Calculations on SrLaAu3 in Cmcm with DFT-HSE06 (remark: doubtful: it includes the strain energy of another functional's geometry) yield a heat of formation of -0.76 eV/atom.

With DFT-HSE06, we obtain for the (100) surface plane of PdGeBi in C2/m (4.4 Å film) a near-Fermi-level density of states (DOS, window half-width ≈ 0.2 eV) of 0.394 states/eV per atom.

With DFT-PBEsol, we obtain for MoNiAu2 in P4mm a near-Fermi-level density of states (DOS, window half-width ≈ 0.2 eV) of 0.702 states/eV per atom, an avg. Fermi velocity vF of 3.884 10⁵ m/s, a polycrystalline shear modulus in the Voigt-Reuss-Hill approximation of 61.10 GPa, an aggregate Young's modulus Y (VRH) of 167.1 GPa, an elastic stiffness coefficient c11 of 332.1 GPa and an elastic stiffness coefficient c12 of 149.1 GPa.

Calculations on Mn2CoAl in P4mm with DFT-PBEsol (remark: doubtful) yield an atomic volume of 11.3 Å³/atom.

Calculations on the (11-20) surface of FrRuF6 in R-3m (4.1 Å film) with r²SCAN+D3(BJ) yield a surface energy γ of 0.14 J/m^2.

With SG4, we obtain for ordered Hf0.5Zr0.5As0.5P0.5 in P-6m2 a near-Fermi-level density of states (DOS, window half-width ≈ 0.4 eV) of 0.278 states/eV per atom.

With HSE12, we obtain for ScNi2Si in P63/mmc a near-Fermi-level density of states (DOS, window half-width ≈ 0.4 eV) of 0.335 states/eV per atom.

With DFT-PBEsol, we obtain for ordered NpAs0.75P0.25 in Im-3m (remark: doubtful: the cell and its end members may not have kept one structure) an enthalpy of mixing ΔH_mix from the Pm-3m end members NpAs and NpP of 12.28 meV/atom.